First-principles data

When FrAlGe in P4/nmm, tetragonal is calculated with r2SCAN-L (remark: doubtful), the N(E) within ~0.4 eV of E$_{F}$ is 0.158 states/eV per atom.
We ran HSE on a boron dopant on a tellurium site (B$_{Te}$) in NiAs-type scandium monotelluride (25% B) and found that its N(E) within ~0.4 eV of E$_{F}$ is 0.620 states/eV per atom.
When a neutral Rh-on-V antisite (site 1 of 2) in TaV5Rh2 in P-4m2 (32-atom cell) is calculated with r2SCAN+SOC, the N(E) within ~0.4 eV of E$_{F}$ is 0.915 states/eV per atom.
When Y$_{3}$Ag$_{2}$Si$_{4}$ in C2/m, monoclinic is calculated with r2SCAN+rVV10+SOC, the N(E) within ~0.4 eV of E$_{F}$ is 0.343 states/eV per atom.
We ran GGA-PBEsol on P substituting for N in Ta3Ga2N in P4132 (25% P) (remark: doubtful: the average over energy may be far from the value at the Fermi level itself, and can even change the other way) and found that its N(E) within ~0.4 eV of E$_{F}$ is 0.427 states/eV per atom.
When a neutral gallium vacancy (V$_{Ga}$) in ZrIn$_{2}$Ga in I4/mmm, tetragonal (36-atom cell) is calculated with HSEsol, the N(E) within ~0.4 eV of E$_{F}$ is 0.327 states/eV per atom.
We ran HSE on a neutral Ni-on-Al antisite (next to 6 Al, 6 Ni and 2 Rh) in RhNi4CuAl6 in Amm2 (24-atom cell) and found that its N(E) within ~0.4 eV of E$_{F}$ is 0.303 states/eV per atom.
When niobium gallium carbide MAX phase is calculated with r2SCAN+D3(BJ), the N(E) within ~0.4 eV of E$_{F}$ is 0.380 states/eV per atom.
When neutral nitrogen at an interstitial site (N$_{i}$) in Ti$_{3}$VC$_{2}$ in P6$_{3}$/mmc, hexagonal (48-atom cell) is calculated with r2SCAN+rVV10 (remark: doubtful: the cells may differ in a second way, such as a distortion that only some of them made, so their differences needn't come from the stated change), the N(E) within ~0.4 eV of E$_{F}$ is 0.606 states/eV per atom.
When FeSnPb in Ima2, orthorhombic is calculated with GGA-PBEsol, the N(E) within ~0.4 eV of E$_{F}$ is 0.729 states/eV per atom, the electron spin polarization in an energy window around E$_{F}$ is -31.36 % and the largest local spin magnetic moment μ$_{spin}$ is 1.998 Bohr magnetons.
We ran HSEsol on Mg$_{4}$Co in C2/c, monoclinic (remark: doubtful: the run may have ended in a false, metastable or unconverged electronic or spin state) and found that its N(E) within ~0.4 eV of E$_{F}$ is 0.336 states/eV per atom, its electron spin polarization in an energy window around E$_{F}$ is -15.35 % and its largest local spin magnetic moment μ$_{spin}$ is 1.605 Bohr magnetons.
We ran r²SCAN on NbMoCo$_{4}$ in P-6m2, hexagonal and found that its N(E) within ~0.4 eV of E$_{F}$ is 1.456 states/eV per atom.
We ran GGA-PBEsol on a mercury dopant on a gallium site (Hg$_{Ga}$) (site 2 of 2) in MgZrGa$_{6}$ in P4/mmm, tetragonal (1 in 24) and found that its N(E) within ~0.4 eV of E$_{F}$ is 0.372 states/eV per atom.
When a neutral nickel vacancy (V$_{Ni}$) in YNiCu in Pmma, orthorhombic (24-atom cell) is calculated with SG4, the N(E) within ~0.4 eV of E$_{F}$ is 0.653 states/eV per atom.
When a neutral gold vacancy (V$_{Au}$) (site 2 of 3) in Au$_{6}$Si in P4/mmm, tetragonal (28-atom cell) is calculated with r²SCAN, the N(E) within ~0.4 eV of E$_{F}$ is 0.311 states/eV per atom.
We ran rVV10 on LaAlGe in P63/mmc and found that its N(E) within ~0.4 eV of E$_{F}$ is 0.432 states/eV per atom.
We ran HSE on a neutral silicon-on-germanium antisite (Si$_{Ge}$) (next to 7 Ge, 2 Si, 2 Ti and 3 W) in WTiSiGe$_{3}$ in C2, monoclinic (36-atom cell) and found that its N(E) within ~0.4 eV of E$_{F}$ is 0.270 states/eV per atom.
When In$_{5}$Al in Fmmm, orthorhombic is calculated with HSE, the N(E) within ~0.4 eV of E$_{F}$ is 0.413 states/eV per atom.
When Al substituting for Sn in UAu2Sn in R-3m (1 in 8) is calculated with DFT-LDA, the N(E) within ~0.4 eV of E$_{F}$ is 1.879 states/eV per atom, the net spin magnetization integrated over the cell is 0.000 Bohr magnetons and the largest local spin magnetic moment μ$_{spin}$ is 2.003 Bohr magnetons.
When a bromine dopant on a sulfur site (Br$_{S}$) in uranium oxysulfide in P4/nmm, tetragonal (1 in 8) is calculated with r²SCAN (remark: doubtful), the N(E) within ~0.4 eV of E$_{F}$ is 0.583 states/eV per atom and the electron spin polarization in an energy window around E$_{F}$ is 94.98 %.
When Ti3InN in C2/m is calculated with HSE, the N(E) within ~0.4 eV of E$_{F}$ is 0.458 states/eV per atom.
When a selenium dopant on a tellurium site (Se$_{Te}$) in Sn$_{3}$Te$_{2}$S$_{2}$ in P-1, triclinic (1 in 10) is calculated with HSE12s, the N(E) within ~0.4 eV of E$_{F}$ is 0.308 states/eV per atom.
When Sr5AgO6 in C2/m is calculated with HSEsol, the N(E) within ~0.4 eV of E$_{F}$ is 0.245 states/eV per atom.
When neutral boron at an interstitial site (B$_{i}$) in YTi$_{3}$Pd$_{12}$ in P4/mmm, tetragonal (32-atom cell) is calculated with GGA-PBEsol, the N(E) within ~0.4 eV of E$_{F}$ is 0.887 states/eV per atom.
We ran r²SCAN on NaCd$_{4}$As$_{3}$ in R-3m, rhombohedral and found that its N(E) within ~0.4 eV of E$_{F}$ is 0.056 states/eV per atom.
We ran HSE on a tungsten dopant on a molybdenum site (W$_{Mo}$) in Hf$_{2}$MoFe$_{3}$ in R-3m, rhombohedral (1 in 4) (remark: not the ground state) and found that its N(E) within ~0.4 eV of E$_{F}$ is 0.420 states/eV per atom, its electron spin polarization in an energy window around E$_{F}$ is 13.60 %, its net spin magnetization integrated over the cell is 22.48 Bohr magnetons and its largest local spin magnetic moment μ$_{spin}$ is 2.749 Bohr magnetons.
We ran HSEsol+SOC on Ba5Cd6 in P-6m2 and found that its N(E) within ~0.4 eV of E$_{F}$ is 0.776 states/eV per atom.
We ran HSE on ScRh4Ga3 in R-3m and found that its N(E) within ~0.4 eV of E$_{F}$ is 0.220 states/eV per atom.
We ran TASK on an antimony dopant on a selenium site (Sb$_{Se}$) (site 5 of 5) in Hf$_{3}$TiSe$_{5}$Te$_{3}$ in P3m1, trigonal (20% Sb) and found that its N(E) within ~0.4 eV of E$_{F}$ is 0.234 states/eV per atom.
We ran GGA-PBEsol on a phosphorus dopant on a nitrogen site (P$_{N}$) (site 2 of 3) in Ti$_{8}$N$_{4}$O in P-4m2, tetragonal (1 in 8) and found that its N(E) within ~0.4 eV of E$_{F}$ is 0.624 states/eV per atom.
When HfNb2WC4 in Cm is calculated with HSE, the N(E) within ~0.4 eV of E$_{F}$ is 0.266 states/eV per atom.
We ran GGA-PBEsol on a nickel dopant on a copper site (Ni$_{Cu}$) in Ba$_{2}$IrCuO$_{6}$ in Fm-3m, cubic (1 in 4) (remark: doubtful) and found that its N(E) within ~0.4 eV of E$_{F}$ is 0.577 states/eV per atom, its electron spin polarization in an energy window around E$_{F}$ is -3.81 %, its net spin magnetization integrated over the cell is 9.347 Bohr magnetons and its largest local spin magnetic moment μ$_{spin}$ is 1.667 Bohr magnetons.